Simulation summary

Crystal; Symmetry; System; Functional; Remark; Result
cubic Fe; Fm3̄m, No. 225; (111) surface, slab thickness = 7.9 Å; GGA-PBE; -; net spin moment 0.39 μB per atom
tetragonal Ba₂YCu₃O₈; P4/mmm, No. 123; -; r²SCAN; -; electronic density of states near the Fermi level (within about 0.4 eV) 0.443 states/eV per atom
cubic RbSbO₃; Pm3̄m, No. 221; -; GGA-PBEsol; -; atomic volume 13.2 Å^3/atom
monoclinic Li₂ZnGeO₄; C2/m, No. 12; (010) surface, slab thickness = 4.4 Å; GGA-PBEsol; -; "mean nearest-neighbour distance 1.860 Å; film thickness t from the outermost nuclear positions 3.352 Å; separation of the closest pair of atoms 1.708 Å"
SrSnPb2; P4/mmm; -; GGA-PBEsol; doubtful: it includes the strain energy of another functional's geometry; E_f -0.40 eV atom⁻¹
trigonal GeSi₄C₅; P3m1, No. 156; Sb on the Ge site, 1/4 substitution; RPBE; -; "calculated widest gap in the density of states around EF 1.641 eV; calculated energy gap between occupied and unoccupied states 0.000 eV"
VNiF; R3m; (11-20) surface, 5.2 Å film; GGA-PBE; -; work function φ 4.23 eV
monoclinic HfZrO₄; Pc, No. 7; (010) surface, slab thickness = 5.0 Å; HSE06@PBE; -; ionization potential (IP) 8.40 eV
monoclinic Pb₅Se₃Te₂; C2/m, No. 12; (100) surface, slab thickness = 19.1 Å; DFT-LDA; -; electron affinity χ 4.33 eV
hexagonal MoP; P6̄m2, No. 187; (112̄0) surface, slab thickness = 4.8 Å; GGA-PBEsol; -; specific surface energy 2.58 J/m²
monoclinic Hf₃TaTi₄Si₈; Pm, No. 6; -; PET-MAD-S 1.6 (machine-learned potential); -; "GH 94.77 GPa; Hill Young's modulus EH 233.8 GPa; Hill-averaged Poisson ratio 0.234"
trigonal Mg₃Zn₂CdTe₆; P31m, No. 157; (101̄0) surface, slab thickness = 13.4 Å; GGA-PBEsol; -; calculated electronic band gap 1.93 eV
4H-CdI₂; -; 2D slab, 3-layer slab; PBE+D3(BJ); -; hole effective mass mh* harmonically averaged over directions 0.622 m₀
W2SSe3; C2/m; -; optB88-vdW; -; calculated smallest direct gap 1.357 eV
orthorhombic W₂MoGe₂Si₄; Imm2, No. 44; (010) surface, slab thickness = 4.9 Å; GGA-PBE; -; specific surface energy 2.03 J/m²
trigonal Al₃As₂Sb; P3m1, No. 156; -; PET-OMat-S (machine-learned potential); -; atomic volume 25.7 Å^3/atom
monoclinic WMoSe₄; C2/m, No. 12; 2D slab, 3-layer slab; r²SCAN; -; electron affinity χ 3.95 eV
MgCd₂Zn₃O₆; -; (101̄0) surface slab, thickness ≈ 10 Å, indexed as {11-20} in the underlying hexagonal cell, Ge substituted for the outermost Cd; GGA-PBE; -; electron affinity χ 4.22 eV
chalcopyrite CuAlS₂; -; (110) surface, slab thickness = 5.7 Å; r²SCAN+D3(BJ); -; electron affinity χ 4.55 eV
orthorhombic Li₂Mg; Cmcm, No. 63; (100) surface, slab thickness = 4.9 Å; r²SCAN; -; specific surface energy 0.47 J/m²
rhombohedral MnBi₂Te₄; R3̄m, No. 166; Pb on the Mn site, 1/4 substitution; PBE+D3(BJ); -; "a 4.330 Å; c lattice constant 40.39 Å; ⟨dNN⟩ (dopant site, 6-fold coordination) 3.128 Å; relative variation of the volume per atom 2.464 %"
monoclinic Co₅Pt; P2/m, No. 10; -; MEAM (force field); -; bulk modulus B 211 GPa
rhombohedral Ge₃C; R3m, No. 160; Al on the Ge site (next to 3 C), 1/21 substitution; GGA-PBE; doubtful: it includes the strain energy of another functional's geometry; substitution energy E_sub -1.59 eV
monoclinic PbGeO₂; Pc, No. 7; 2D slab, 2-layer slab; HSE06@PBE; -; calculated smallest direct gap 3.412 eV